Within r2SCAN+rVV10, polar orthorhombic (space group No. 29) HfO<sub>2</sub> co-substituted with La (6.25% of cation sites) and Sc (6.25% of cation sites) plus compensating O-site vacancies (3.12% of O sites) (stress-free, one quasi-random Hf28La2Sc2O62 cell, single domain, axis 1 the long one and 3 along the polarization as counted from fluorite) (remark: not checked against measurements) is found to have a piezoelectric stress coefficient e<sub>33</sub> of -1.49 C/m2, a piezoelectric stress coefficient e<sub>31</sub> of -1.28 C/m2, a piezoelectric stress coefficient e<sub>32</sub> of -1.62 C/m2, a piezoelectric stress coefficient e<sub>15</sub> of -0.19 C/m2 and a piezoelectric stress coefficient e<sub>24</sub> of 0.49 C/m2.
an antiparallel bilayer of MoSi2N4 in AbBcBbA BaAcAaB stacking (sites lettered from the bottom, anions in capitals) was studied in DFT (LDA) (remark: not checked against measurements), where its VBM relative to the vacuum level above equals -5.502 eV and its conduction band minimum relative to the top vacuum level equals -3.813 eV.
Within rev-vdW-DF2, the reaction NO* → N* + O* on Mo(110) precovered with 10.7 O per nm² (1.12 nm² cell) (remark: this method missed its lab check on clean surfaces' barriers; the layer rearranges into a higher form than its reference, and a lower one may exist; the layer has a lower arrangement that the search missed; the barrier may be too high, as the path starts above the reactants' lowest state; no saddle was found on the path) is found to have an E<sub>max</sub>(proposed path) − E(adsorbed reactant) of 0.36 eV and an energy of the highest point on the proposed reaction path with respect to the isolated adsorbed products of 3.54 eV.
the gas-phase reaction HF + Si(OSiH3)3 → H + SiF(OSiH3)3 (second reactant: a molecular model of an E′ centre, which is a threefold Si with an unpaired electron; surface modeled: silica) was studied in ωB97X-D3(BJ), where its length of the newly formed Si–F bond in the second product equals 1.58 angstrom, its Mayer bond order of the new Si-F bond in the second product equals 1.22 and its Hirshfeld charge of the reaction-site Si atom in the second product equals 0.63 e.
Within r2SCAN with spin–orbit coupling + a Boltzmann size-effect model, cubic Li<sub>2</sub>AgAl intermetallic in F-43m (averaged over orientations, single crystal with fully diffuse surfaces) (remark: not checked against measurements; its bulk resistivity comes from a calculation that missed its lab check) is found to have a square-wire resistivity at 295 K and 5 nm linewidth of 23.9 μΩ·cm, a square-wire resistivity at 295 K and 10 nm linewidth of 15.2 μΩ·cm, a square-wire resistivity at 295 K and 20 nm linewidth of 10.8 μΩ·cm and a square-wire resistivity at 295 K and 50 nm linewidth of 8.19 μΩ·cm.
an unsupported (100) nanosheet of 8 cation layers taken from cubic rock-salt MgO (Fm-3m) (2×2 cell, with 5 H2O taken up on each face per 35 Å² cell) was studied in one-shot HSE06 on r2SCAN+rVV10 orbitals and geometries (remark: the same calculation in r2SCAN+rVV10 missed its lab check), where its surface formation energy (mean of both faces, relative to the crystal and free H2O at 0 K) equals -0.67 J m-2 and its E<sub>ads</sub> per H<sub>2</sub>O on the clean slab (negative if exothermic) equals -0.721 eV.
Within r2SCAN+rVV10, a freestanding (111)-oriented monoclinic ZrO<sub>2</sub> (P21/c) thin film with a thickness of 3 cation layers (in-plane lattice relaxed, with areas as cut, bare) (remark: not checked against measurements) is found to have a mean bond length in cation plane 1 from each surface, averaged over both sides of 2.101 angstrom and a mean bond length in cation plane 2 from each surface, averaged over both sides of 2.120 angstrom.
The reaction O-SiH(NMe2)2* → O-SiH(NMeCH2)* + HNMe2 (hydrogen transfer between ligands; following O-H* + SiH(NMe2)3 → O-SiH(NMe2)2* + HNMe2; the grafted Si is bonded to one O of the surface) on OH-terminated amorphous SiO<sub>2</sub> (4.1 OH/nm²) (1.45 nm² cell) was studied in RPBE//r2SCAN+rVV10 (remark: not checked against measurements; one patch of a glass that a learned potential made), where its activation barrier equals 2.35 eV.
Within hybrid DFT (HSE06), O in an interstitial position neighboring B at the C position in 4H-carborundum in P6<sub>3</sub>mc (in its lowest form at each charge) (remark: not checked against measurements) is found to have a lowest eigenvalue of the elastic dipole tensor in charge state +2, with the Fermi level at the VBM (positive for lattice expansion) of 5.2 eV, a median eigenvalue of P<sub>ij</sub> for q = +2 and E<sub>F</sub> = E<sub>v</sub> (positive = lattice expansion) of 16.7 eV and a P<sub>1</sub> in the +2 charge state for E<sub>F</sub> = E<sub>v</sub> (elastic dipole principal values ordered P<sub>1</sub> ≥ P<sub>2</sub> ≥ P<sub>3</sub>, positive for dilatation of the crystal) of 28.8 eV.
Within ωB97M-V//ωB97X-D3(BJ), the TaF + H⁺ dissociation channel of isolated TaHF⁺ (remark: not checked against measurements) is found to have a fragmentation energy at 0 K of 8.62 eV.
IrF adsorbed on Al/Ir-terminated IrAl(110) was studied in r2SCAN+rVV10//rev-vdW-DF2 (remark: the same calculation in rev-vdW-DF2 missed its lab check), where its formation energy relative to Ir(s), HF(g) and H<sub>2</sub>(g) equals 0.87 eV.
Within r2SCAN+rVV10, rutile-type TiO<sub>2</sub> with 1 substitutional Er on the Ti sublattice and 1 interstitial H per 8-formula-unit cell (lowest arrangement found, stress-free, space group P1, the ideal rutile cell's axes a ≤ b) (remark: not checked against measurements; undoped rutile TiO2 comes out much too soft; includes local shifts around the defects) is found to have an average polar displacement of Ti along a of 0.074 angstrom, a mean Ti polar displacement ⟨u<sub>b</sub>⟩ of 0.043 angstrom and a polar displacement parallel to c averaged over titanium sites of 0.010 angstrom.
Within LAK on r2SCAN geometries, a Ga atom (neighbours O at 1.84, 1.86, 1.87 and 1.88 Å; nearest metal Ga at 3.09 Å; 3.85 Å from the defect) at an O vacancy (charge +1; the missing O was bonded to 3 Ga; nearest metals Ga at 1.7 Å, Ga at 2.7 Å, Ga at 2.7 Å, Ga at 3.2 Å and Ga at 3.3 Å) in amorphous ternary oxide containing indium and gallium in a mole ratio of 1 to 5 (remark: a learned potential made the glass; this form is never the stable one in HSE06) is found to have a s-orbital spin population in the atom's PAW sphere of 0.002 electrons, a p spin population ρ<sub>p</sub> inside the atom's PAW sphere of 0.000 electrons and a d contribution to the atomic spin moment inside the PAW sphere of 0.000 electrons.
SiMe3(OMe) adsorbed on β-Si3N4(0001) with 6.0 NH2 and 6.0 NH per nm² (coverage 0.67 per nm², intact) was studied in RPA@PBEsol//r2SCAN+rVV10 (remark: not checked against measurements), where its E<sub>slab</sub>+ads − E<sub>slab</sub> − E<sub>ads</sub>,free equals -0.33 eV.
Within HISS, substitutional Bi in c-elemental silicon (net spin 0 μB at charge +1 and 1 μB at charge 0) (remark: depends on the cell's size) is found to have a configuration-coordinate difference ΔQ between the q = +1 and q = 0 equilibrium geometries of 0.24 amu^½ Å and a maximum atomic displacement between charge states +1 and 0 of 0.02 angstrom.
Within RPBE ΔSCF on r2SCAN+rVV10 geometries, a C atom (bonded to 2 H, and to 3 Cu of the surface) of intact adsorbed CH2 on bare Cu(111) (coverage 1.14 per nm²) is found to have an E<sub>B</sub>(C 1s) (E<sub>F</sub> = 0, calibrated to one experimental line) of 282.72 eV.
gaseous SiCl3I (name: trichloroiodosilane) was studied in CCSD(T)//ωB97X-D3(BJ), where its IE_v equals 10.19 eV and its adiabatic IP equals 9.79 eV.
Within rev-vdW-DF2, the reaction SiHN(C(CH3)(NCH3))(CH3)* → Me-amd* + SiH* on Ru(10-15) (Me-amd: N,N'-dimethylacetamidinate) (remark: not checked against measurements) is found to have a ΔE<sub>r</sub> (each adsorbed species calculated separately) of -0.57 eV.
Within DFT (PBEsol), Ir-Si divacancy in IrSi in Pnma (remark: the same calculation in r2SCAN missed its lab check on diffusion in compounds; the perfect crystal would probably distort at 0 K; the crystal distorts easily, so it may depend on the cell; may not be converged with the cell's size) is found to have an effective defect formation energy in the stoichiometric compound at 300 °C of 3.49 eV.
Within r2SCAN-D4//ωB97X-D3(BJ), dissociative ionization of gaseous P(SH)<sub>3</sub> by electron impact to give P(SH)<sub>2</sub> + SH⁺ + 2 e⁻ (remark: not checked against measurements) is found to have a thermochemical onset at 0 K of 12.84 eV.
Si_Zr at the 180° domain wall on (010) in polar orthorhombic ZrO<sub>2</sub> (space group Pca2_1) (with the tetragonal pattern kept and the polar layers in register, charge 0, defect at (0, 0, 0) of the non-polar parent's cell, one defect per 54 Å² of wall, wall moving with oxygen staying in its cation tetrahedron) was studied in PBEsol on r2SCAN+rVV10 geometries (remark: not checked against measurements; the defect partly reverses its neighbours; the wall slides freely from some places), where its overall DW propagation barrier across the defect site (easier direction) equals 0.928 eV and its overall activation energy for the domain wall to cross the defect, harder direction equals 0.928 eV.
Within HSE06-D3(BJ)//r2SCAN+rVV10, the etch step *Al + *OH + HBr(g) → *Al-Br + H2O(g) (HBr turning OH into H2O) on hydroxylated α-Al2O3(1-102), with 4.1 terminal OH and 4.1 bridging OH per nm² (1.22 nm² cell) (remark: not checked against measurements; a better way to the gas may need less; no saddle was found) is found to have an overall activation barrier including product desorption (maximum energy increase from any state to a subsequent one) of 1.52 eV.
Within DFT (LDA), tetragonal (P42/nmc) ZrO2 with Y on 6.25% of the cation sites and compensating vacancies on 1.56% of the O sites (clamped to the polar phase's (111) plane at +1% biaxial strain, in its own lowest orientation, one quasi-random Zr30Y2O63 cell) (remark: not checked against measurements) is found to have a direction-averaged optical permittivity of 5.47.
the gas-phase dissociative electron attachment e⁻ + PH(NHMe)2 → PH(NHMe)⁻ + NHMe was studied in PBE0-D3(BJ)//ωB97X-D3(BJ) (remark: not checked against measurements), where its thermochemical onset at 0 K equals 2.45 eV.